Simulation summary

Within r²SCAN, a (10-10)-oriented surface of HfZr₂C₃ (space group P-3m1) (5.7 Å film) is found to have a mean NN distance of 2.132 Å, a film thickness measured between the outermost atomic centers of 4.288 Å and a minimum nearest-neighbour distance of 2.106 Å.

SrCaLaFe3O9 (space group P3m1) was studied in PBEsol, where its net magnetization equals 0.64 μB per atom.

Within GAM, ordered ZrRhSb₀.₂₅As₀.₇₅ (space group P-43m) is found to have a bulk modulus K of 127 GPa.

Within HSE06, La₃CuSiS₇ (space group P6₃) is found to have a calculated maximum bandgap in the neighbourhood of the Fermi energy of 2.682 eV and a calculated energy gap between occupied and unoccupied states of 2.682 eV.

Within r²SCAN+rVV10, a neutral Pd vacancy (site 1 of 5) in ScVPd14 (space group P4/mmm) (32-atom cell, from the pure elements) (remark: doubtful: it includes the strain energy of another functional's geometry) is found to have an E_f of 1.69 eV.

Within N12-SX, the (010) surface of Bi3PS3 (space group P21/m) (8.1 Å film) is found to have a VBM depth below vacuum of 5.16 eV.

Within HSE06, CsSnSb (space group C2/m) (remark: doubtful: it includes the strain energy of another functional's geometry) is found to have a formation energy of -0.37 eV/atom.

Within LDA, a (001)-oriented surface of Pd₂Al (space group Pnma) (11.7 Å film) (remark: doubtful: it includes the strain energy of another functional's geometry) is found to have a specific surface energy of 2.06 J m⁻².

A (010)-oriented surface of Pt₇Cu₄ (space group P-1) (4.6 Å film) was studied in HSE06, where its electronic DOS in a window of about ±0.2 eV centered on the Fermi energy equals 0.654 states/eV per atom.

Within TASK, Sr₂CuF₆ (space group Cmce) is found to have a maximum spin magnetic moment on a single atom of 0.753 μB.

Within HSE06, a (10-10)-oriented surface of MgAgCl₃ (space group P-31m) (22.7 Å film) is found to have a calculated direct gap Eg,dir of 4.576 eV.

Within EAM (force field), Co₄Pt₃ (space group I4/mmm) (remark: without LO-TO splitting) is found to have a maximum zone-center phonon frequency (no LO-TO splitting) of 277 cm⁻¹.